Calculated properties

formula & symmetry & method & r2SCAN refractive index & birefringence calculated with r²SCAN \\
\hline
Pb2GaF7 & No. 2 & r2SCAN, on the structure from r2SCAN, of the electrons alone & 1.696 & 0.044 \\